DFT results

At the HISS level, the (100) facet of CoPS (space group P2_1/c, no. 14) (10.7 Å thin film) (remark: doubtful: it includes the strain energy of another functional's geometry) shows a surface energy of 0.82 J/m2.
According to HISS, the (100) facet of MgBiS2Br (space group C2/m, no. 12) (18.9 Å thin film) (remark: doubtful: it includes the strain energy of another functional's geometry) has a surface energy of 0.35 J/m2.
At the PBEsol level, the (100) surface of CsGaBr4 (space group Pnma) (6.1 Å film) shows a surface energy of 0.05 J/m2.
According to HSEsol, the (101) facet of Ca5Ag4Zn (space group P4/mmm, no. 123) (7.2 Å thin film) (remark: doubtful: it includes the strain energy of another functional's geometry) has a surface energy of 0.77 J/m2.
According to r²SCAN, the (110) surface of IrRhNi2Al4 (space group P4/mmm) (8.3 Å film) has a surface energy of 1.83 J/m2.
According to HSE06, the (110) facet of CdSbO2Cl (space group P2_1/m, no. 11) (13.2 Å thin film) has a surface energy of 0.34 J/m2.
According to HSE06, the (110) facet of CuGaGe (space group F-43m, no. 216) (8.2 Å thin film) (remark: doubtful: it includes the strain energy of another functional's geometry) has a surface energy of 0.68 J/m2.
According to PET-MAD-S 1.6 (machine-learned potential), the (10-10) facet of AgAlSe2 (space group R-3m, no. 166) (6.4 Å thin film) has a surface energy of 0.21 J/m2.
At the LDA level, the (110) facet of Ca3Mg2Al (space group P4/mmm, no. 123) (10.8 Å thin film) (remark: doubtful: it includes the strain energy of another functional's geometry) shows a surface energy of 0.74 J/m2.
According to LDA, the (101) surface of W2Mo5 (space group I4/mmm) (9.3 Å film) (remark: doubtful: it includes the strain energy of another functional's geometry) has a surface energy of 3.82 J/m2.
At the PBEsol level, the (010) surface of La4Bi2AsN2 (space group C2/m) (8.3 Å film) shows a surface energy of 0.79 J/m2.
At the SevenNet-l3i5 (machine-learned potential) level, the (11-20) facet of BaGdO2 (space group R-3m, no. 166) (5.3 Å thin film) shows a surface energy of 0.61 J/m2.
According to r²SCAN, the (100) facet of Nb6MoCr (space group I4/mmm, no. 139) (11.3 Å thin film) (remark: doubtful: the cells may be in different spin or electronic states, so their differences needn't come from the stated change) has a surface energy of 2.42 J/m2.
At the r²SCAN+D4 level, the (110) facet of AgCu (space group P4/mmm, no. 123) (8.2 Å thin film) shows a surface energy of 1.51 J/m2.
According to MS1, the (110) facet of TiNi4 (space group I4/m, no. 87) (7.9 Å thin film) (remark: doubtful: it includes the strain energy of another functional's geometry) has a surface energy of 2.62 J/m2.
According to MACE-MPA-0 (machine-learned potential), the (101) facet of Ti4SiBi2 (space group I4/mcm, no. 140) (4.4 Å thin film) has a surface energy of 1.23 J/m2.
According to r²SCAN, the (010) facet of La3Ag2Ga4 (space group C2/m, no. 12) (9.2 Å thin film) has a surface energy of 1.16 J/m2.
According to EAM (force field), the (110) facet of CoNiCu3 (space group I4mm, no. 107) (5.3 Å thin film) has a surface energy of 1.71 J/m2.
At the vdW-DF level, the (100) facet of CaCoSb2 (space group P4/nmm, no. 129) (8.5 Å thin film) (remark: doubtful: it includes the strain energy of another functional's geometry) shows a surface energy of 0.63 J/m2.
According to SevenNet-0 (machine-learned potential), the (100) facet of CaBi2F8 (space group I4/mmm, no. 139) (8.4 Å thin film) has a surface energy of 0.38 J/m2.
According to PBEsol, the (100) facet of SrRh2As2 (space group I4/mmm, no. 139) (4.0 Å thin film) has a surface energy of 1.13 J/m2.
At the r²SCAN+D3(BJ) level, the (110) surface of Sc2InAlN4 (space group P4mm) (11.1 Å film) shows a surface energy of 1.30 J/m2.
At the r²SCAN+D3(BJ)+SOC level, the (11-20) facet of InAlPSb (space group P3m1, no. 156) (8.5 Å thin film) (remark: doubtful: it includes the strain energy of another functional's geometry) shows a surface energy of 0.56 J/m2.
According to HSE06, the (100) facet of BaAg2Sn2 (space group I4/mmm, no. 139) (7.2 Å thin film) (remark: doubtful: it includes the strain energy of another functional's geometry) has a surface energy of 0.73 J/m2.
At the PBEsol level, the (110) surface of Ta5Nb4Pd (space group P4/mmm) (9.3 Å film) shows a surface energy of 2.43 J/m2.
According to PBEsol, the (110) surface of RuCuAl3 (space group I4mm) (8.8 Å film) has a surface energy of 1.44 J/m2.
According to HISS, the (010) surface of Pd6ZnIn5 (space group C2/m) (13.7 Å film) (remark: doubtful: it includes the strain energy of another functional's geometry) has a surface energy of 1.01 J/m2.
According to HSE06, the (100) facet of Sc2ZrAl5 (space group I4/mmm, no. 139) (4.1 Å thin film) (remark: doubtful: it includes the strain energy of another functional's geometry) has a surface energy of 1.48 J/m2.
At the r²SCAN level, the (100) facet of Mg2Cd3S3Se2 (space group Imm2, no. 44) (4.2 Å thin film) shows a surface energy of 0.42 J/m2.
At the HSE06 level, the (10-10) surface of La3PdSn3Ge2 (space group P-62m) (6.6 Å film) (remark: doubtful: it includes the strain energy of another functional's geometry) shows a surface energy of 0.67 J/m2.
According to LDA, the (110) facet of Mg3Au2Zn2 (space group Cmmm, no. 65) (11.9 Å thin film) (remark: doubtful: it includes the strain energy of another functional's geometry) has a surface energy of 1.26 J/m2.
At the r²SCAN level, the (001) facet of NaFeF3 (space group Pnma, no. 62) (8.1 Å thin film) shows a surface energy of 0.56 J/m2.